* gaseous La(OEt)3⁺, doublet, cation of: triethoxolanthanum: ωB97X-D3(BJ) net Hirshfeld charge on the La atom 1.14 e, least positive Hirshfeld charge on one ethoxo ligand -0.23 e, most positive Hirshfeld charge on one ethoxo ligand 0.31 e, La Hirshfeld spin population 0.01, lowest Hirshfeld spin population on one ethoxo ligand 0.01, highest Hirshfeld spin population on one ethoxo ligand 0.97